scheelite-type barium molybdate (I4₁/a, #88), gap: HSE06, wavelength: 589, thickness: 500 by r2SCAN+U with independent particles and HSE06's gap -> polarization-dependent absorption edge shift 0.03 eV, α at λ = 589 nm 0.00 per μm, maximum theoretical power conversion efficiency (PCE) of a solar absorber layer 500 nm thick 0.0 %, high-frequency dielectric constant ε_∞ in the independent-particle approximation 3.74, V-number 32.9
Sr2AlO3F (P4/nmm), gap: HSE06, wavelength: 589, thickness: 500 by r2SCAN with independent particles and HSE06's gap -> polarization-dependent absorption edge shift 0.67 eV, α at λ = 589 nm 0.00 per μm, maximum theoretical power conversion efficiency (PCE) of a solar absorber layer 500 nm thick 0.0 %, high-frequency dielectric constant ε_∞ in the independent-particle approximation 3.00, V-number 59.9
tetragonal Ba₃SiO₅ (tribarium silicate) (I4/mcm, #140), gap: HSE06, wavelength: 589, thickness: 500 by r2SCAN with independent particles and HSE06's gap -> polarization-dependent absorption edge shift 0.12 eV, α at λ = 589 nm 0.00 per μm, maximum theoretical power conversion efficiency (PCE) of a solar absorber layer 500 nm thick 0.0 %, high-frequency dielectric constant ε_∞ in the independent-particle approximation 3.40, V-number 47.1